Simulation summary

At the BEEF-vdW level, a Ge-for-Ga substitution in Zr2GaC (R3m) (site fraction 1/7) shows a density of states within about 0.4 eV of the Fermi energy of 0.417 states/eV per atom.
At the GGA-PBEsol level, a Hf-for-Eu substitution in EuNiSi2 (Cmcm) (site fraction 1/8) (remark: not the ground state) shows a density of states within about 0.4 eV of the Fermi energy of 1.612 states/eV per atom, a spin polarization near the Fermi level of 75.06 %, a total magnetization of the cell of 47.12 Bohr magnetons and a highest spin moment of any atom of 6.596 Bohr magnetons.
According to GGA-PBEsol, Y2Zn2Pb (P4/mbm) has a density of states within about 0.4 eV of the Fermi energy of 0.601 states/eV per atom.
At the HSE level, a neutral Pt monovacancy (site 4 of 5) in WPt14Pd (P4/mmm) (32 atoms per supercell) shows a density of states within about 0.4 eV of the Fermi energy of 0.830 states/eV per atom.